Formula & Space group & Theory & Result \\
\hline
Y₆Sb₂TeSe₃ & C2/m, no. 12 & r2SCAN+rVV10 & unscreened plasma energy of free electrons 3.31 eV; least unscreened plasma energy over polarisations 2.83 eV; lowest plasmon 15.67 eV; sunlight absorbed by an opaque piece 54 %; daylight through a 10 nm film 59 %; width of hyperbolic range 0.00 eV \\
NiPS₄ & P1̄, no. 2 & r2SCAN+rVV10 & shear modulus 9.6 GPa; Young's modulus 24.2 GPa; Poisson ratio 0.26; density 2.50 g/cm³; hydrostatic bulk modulus 9.9 GPa; universal anisotropy index 8.3 \\
Ca₂Bi₄Sb & I4/mmm, no. 139 & r2SCAN+rVV10 & electrons per atom (filled shells, Sb 5p) 3.5; band centre from the Fermi level (filled shells, Sb 5p) -2.98 eV \\
LaCo₃B₂ & P6/mmm, no. 191 & DFT-r2SCAN & net magnetic moment 0.00 μB/atom \\
CsLaCuO₃ & C2/m, no. 12 & DFT-r2SCAN & net magnetic moment 0.00 μB/atom \\
ScZrPt₄Si₂ & Amm2, no. 38 & DFT-r2SCAN & shear modulus 86.4 GPa; Young's modulus 227 GPa; Poisson ratio 0.31; density 12.6 g/cm³; hydrostatic bulk modulus 201 GPa; universal anisotropy index 0.32 \\
RaTaF₇ & P2₁/m, no. 11 & r2SCAN shifted to the HSE06 gap & refractive index at long wavelengths 1.55; electronic permittivity 2.41; refractive index at 589 nm 1.56; birefringence at long wavelengths 0.012; birefringence at 589 nm 0.012; Abbe number 82 \\
LiSrBrCl2 & P21/m & DFT-HSE06 & theoretical least direct gap 6.54 eV; theoretical band gap with spin-orbit coupling 6.37 eV \\
AtI & Cmcm, no. 63 & r2SCAN+rVV10 & energy above hull 0.0 meV/atom; density 6.38 g/cm³; formation energy with spin-orbit coupling -0.086 eV/atom \\
Ra2Mn(OH)6 & P21/c & r2SCAN+U & net magnetic moment 0.00 μB/atom \\
Sr₃LaAl₈ & R3m, no. 160 & DFT-r2SCAN & colour CIELAB (L*) 81; colour CIELAB (a*) 0.00; colour CIELAB (b*) 2; colour CIELAB (C*) 2 \\
ErPtIn & P6̄2m, no. 189 & DFT-r2SCAN & electrons per atom (filled shells, Er 5d) 2.1; band centre from the Fermi level (filled shells, Er 5d) -2.69 eV; electrons per atom (filled shells, Pt 5d) 9.0; band centre from the Fermi level (filled shells, Pt 5d) -3.45 eV; electrons per atom (filled shells, In 5s) 1.1; band centre from the Fermi level (filled shells, In 5s) -6.06 eV \\